DFT results

crystal  case  method  remark  bond length Sb-O [Å]  bond length Sb-I [Å]  bond length Sb-O (to the surface) [Å]  height above the adsorbate-free surface's top heavy atom [Å]
α-cristobalite SiO2(101) surface with 4.9 single silanol groups per nm²  Sb atom (in HIOSb; bonded to O and I, and to O of the surface) of the adsorbed product of the step O-SbI2* + H2O → O-SbI(OH)* + HI (earlier: SbI3 binds at O-H and loses I as HI), coverage 0.61 per nm²  r²SCAN+rVV10  the product may have lower forms  1.95  2.78  1.94  1.5